{"compound": "A7 antimony", "system": "ε = +1.5% along [0001], all other strain components zero", "method": "DFT-PBEsol", "calculated band gap [eV]": 0.0, "observed": "unstrained Sb (amorphous): band gap 0.1 eV"}
{"compound": "Ag1 Hg1 O1", "space_group": "F4̄3m", "method": "DFT-PBE", "electronic DOS in a window of about ±0.2 eV centered on the Fermi energy [states/eV per atom]": 0.258, "average Fermi velocity [10⁵ m/s]": 6.431, "modulus of rigidity (Hill average) [GPa]": 9.27, "Hill Young's modulus EH [GPa]": 26.79, "elastic stiffness c11 [GPa]": 117.3, "elastic stiffness c12 [GPa]": 62.72}
{"compound": "Ge1 N4 Si2", "space_group": "Pm", "system": "ε_biax = +1.5% in the (100) plane, all other strains zero", "method": "DFT-PBEsol", "mh* (harmonic average over directions) [m_e]": 1.159}
{"compound": "Hf7 V1", "space_group": "P6̄m2", "system": "(0001) in-plane biaxial strain of +1%", "method": "DFT-PBEsol", "remark": "doubtful: the average over energy may be far from the value at the Fermi level itself, and can even change the other way", "electronic DOS in a window of about ±0.2 eV centered on the Fermi energy [states/eV per atom]": 1.210}
{"compound": "BaCO3", "space_group": "R-3c", "method": "DFT-PBEsol", "remark": "doubtful", "unit-cell parameter c [angstrom]": 19.92}
{"compound": "Ag6 Si1 Zn1", "space_group": "Pmm2", "method": "DFT-PBE", "incompressibility [GPa]": 92}
{"compound": "Co1 Fe2 Mn1 Ni8", "space_group": "P4/mmm", "method": "DFT-PBEsol", "net spin moment [μB per atom]": 1.3}
{"compound": "ordered Ge₀.₅Si₀.₅O₂", "space_group": "Cmmm", "method": "MACE-MPA-0 (machine-learned potential)", "mean atomic volume [Å^3/atom]": 9}
{"compound": "Mo1 Ta1 W2", "space_group": "P4/mmm", "method": "MS2", "ΔEf [eV per atom]": -0.1}
{"compound": "Fe4 Ga1 S8", "space_group": "F4̄3m", "method": "DFT-r2SCAN", "remark": "not the ground state; doubtful: it includes the strain energy of another functional's geometry", "ΔEf [eV per atom]": -0.5}
{"compound": "thallium bismuth selenide", "space_group": "R3̄m", "system": "P = 3 GPa", "method": "DFT-r2SCAN", "remark": "doubtful: the gap is so narrow that the bands may be inverted", "mh* (harmonic average over directions) [m_e]": 0.095}
{"compound": "C1 N1 Ti1 Zr1", "space_group": "P4/mmm", "method": "DFT (LDA)", "mean atomic volume [Å^3/atom]": 11}